Computed values

We ran DFT-PBEsol on ZnO in P6₃mc, hexagonal (wurtzite, uniaxial compression along [10-10], all other stress components relaxed) and found that its compressive true stress σ_true at 0.8% compressive strain is 0.90 GPa, its compressive true stress σ_true at 2% compressive strain is 2.24 GPa, its compressive true stress σ_true at 4% compressive strain is 4.28 GPa, its compressive true stress σ_true at 6% compressive strain is 6.24 GPa, its compressive true stress σ_true at 8% compressive strain is 7.87 GPa and its compressive true stress σ_true at 10% compressive strain is 9.25 GPa.
When GeTe in R3m (polar rhombohedral structure, in compression along [2-1-10], other stresses relaxed) is calculated with DFT-PBEsol, the compressive true stress σ_true at 0.8% compressive strain is 0.65 GPa, the compressive true stress σ_true at 2% compressive strain is 1.55 GPa, the compressive true stress σ_true at 4% compressive strain is 3.02 GPa, the compressive true stress σ_true at 6% compressive strain is 4.45 GPa, the compressive true stress σ_true at 8% compressive strain is 5.70 GPa and the compressive true stress σ_true at 10% compressive strain is 7.02 GPa.
We ran DFT-r2SCAN on InAs in F-43m, cubic ([111] compression with full transverse and shear relaxation) (remark: past the first instability in r2SCAN) and found that its compressive true stress σ_true at 20% compressive strain is 14.3 GPa, its compressive true stress σ_true at 22% compressive strain is 14.6 GPa, its compressive true stress σ_true at 24% compressive strain is 14.5 GPa and its compressive true stress σ_true at 26% compressive strain is 11.8 GPa.
We ran DFT-r2SCAN on CdTe in F-43m (in compression along [110], other stresses relaxed) (remark: past the first instability in r2SCAN) and found that its compressive true stress σ_true at 24% compressive strain is 13.6 GPa.
When TaAl₃ in I4/mmm, tetragonal (D0₂₂ lattice compressed along [110] under uniaxial stress, transverse and shear stresses relaxed) is calculated with DFT-r2SCAN (remark: past the first instability in r2SCAN), the compressive true stress σ_true at 14% compressive strain is 84.2 GPa, the compressive true stress σ_true at 16% compressive strain is 105.1 GPa, the compressive true stress σ_true at 18% compressive strain is 129.8 GPa, the compressive true stress σ_true at 20% compressive strain is 158.2 GPa, the compressive true stress σ_true at 22% compressive strain is 191.3 GPa and the compressive true stress σ_true at 24% compressive strain is 228.5 GPa.
We ran DFT-PBEsol on AlAs in F-43m, cubic ([100] compression with full transverse and shear relaxation) and found that its compressive true stress σ_true at 12% compressive strain is 5.79 GPa, its compressive true stress σ_true at 14% compressive strain is 6.29 GPa, its compressive true stress σ_true at 16% compressive strain is 6.67 GPa, its compressive true stress σ_true at 18% compressive strain is 6.89 GPa, its compressive true stress σ_true at 20% compressive strain is 6.98 GPa and its compressive true stress σ_true at 22% compressive strain is 6.94 GPa.